cubic Cu12GeV4Te16 in I-43m, #217; r2SCAN meta-GGA; V/N 25.8 A^3/atom
rhombohedral Ca2Pd6Si (calcium palladium silicide) in R-3m, #166; DFT-LDA; V/N 16.5 A^3/atom
monoclinic Ir-Al compound Ir2Al in P2/m, #10; r2SCAN meta-GGA; V/N 13.9 A^3/atom
CsPt2Te3 in Pmmn; r²SCAN+rVV10; V/N 31.2 A^3/atom
triclinic Sr15AcBiCr15O64 in P1, #1; r2SCAN meta-GGA; V/N 14.0 A^3/atom
monoclinic LiYSnWO6 in P21, #4; r2SCAN meta-GGA; V/N 13.0 A^3/atom
monoclinic Cu11O12 (copper oxide) in C2/m, #12; r²SCANh; V/N 10.6 A^3/atom
orthorhombic Hg2CdTe2S in Cmc21, #36; r²SCAN+rVV10; V/N 31.2 A^3/atom
hexagonal Hf2ZrN (hafnium zirconium nitride) in P63/mmc, #194; r2SCAN meta-GGA; V/N 17.5 A^3/atom
tetragonal ThSiC2 in I-42d, #122; r2SCAN meta-GGA; V/N 14.0 A^3/atom
triclinic Lu3V7SbSiO24 in P1, #1; HSE06 hybrid DFT; V/N 11.5 A^3/atom
monoclinic NaTiS4 (sodium titanium sulfide) in C2/c, #15; r2SCAN meta-GGA; V/N 24.4 A^3/atom
YSc2Ge6SbTe12 in C2/m; r²SCAN+rVV10; V/N 29.8 A^3/atom
Sc2Ga4O9 in C2/m; r2SCAN meta-GGA; V/N 11.4 A^3/atom
cubic Pa-Pt-Al compound PaPtAl in F-43m, #216; r2SCAN meta-GGA; V/N 22.9 A^3/atom
tetragonal Ru-Ga-Al compound RuGaAl in I4mm, #107; r2SCAN meta-GGA; V/N 13.8 A^3/atom
monoclinic NbIn32Sn16Te15 (niobium indium tin telluride) in P2, #3; r²SCAN+rVV10; V/N 35.0 A^3/atom
Ta35AgTe5Se5 in P4; r²SCAN+rVV10; V/N 19.6 A^3/atom
orthorhombic Cu2Ni2Mo3O12 (copper nickel molybdenum oxide) in Pnma, #62; r2SCAN meta-GGA; V/N 12.3 A^3/atom
orthorhombic Ni-Ru-Pt compound Ni5RuPt4 in Cmmm, #65; r2SCAN meta-GGA; V/N 13.1 A^3/atom
SrAcAlTiO6 in P4/nmm; HSE06 hybrid DFT; V/N 11.6 A^3/atom
cubic Ba2PtHfO6 (barium platinum hafnium oxide) in Fm-3m, #225; r²SCAN+rVV10; V/N 13.6 A^3/atom
tetragonal Li2Ca2IF5 in P4/nmm, #129; r2SCAN meta-GGA; V/N 14.8 A^3/atom
orthorhombic Co3Pt4Si (cobalt platinum silicide) in Cmmm, #65; r2SCAN meta-GGA; V/N 13.9 A^3/atom